Computed values

Sc2Fe3Si (P63/mmc), (10-10) surface plane, 4.2 Å slab / r2SCAN meta-GGA / density of states within about 0.2 eV of the Fermi level: 0.684 states/eV per atom / spin polarisation near the Fermi level: -27.19 % / largest spin moment on one atom: 2.716 μB
Ni3InAl2 (P4/mmm) / r2SCAN meta-GGA / lattice constant a: 2.926 Å / lattice constant c: 9.014 Å / density: 7.421 g/cm³ / mean distance to the nearest neighbour: 2.507 Å / shortest distance between two atoms: 2.451 Å
AuGa (Pnma) / HSE06 hybrid DFT / density of states within about 0.2 eV of the Fermi level: 0.187 states/eV per atom
YSc4In3N8 (P2/m), V_In[0] defect (site 2 of 2), pure-element reservoirs, 32-atom supercell / r2SCAN meta-GGA / formation energy: 5.66 eV